Computed values

Crystal  Symmetry  Theory  Density [g/cm³]
GaTiF6  R-3, no. 148  DFT-PBEsol  3.786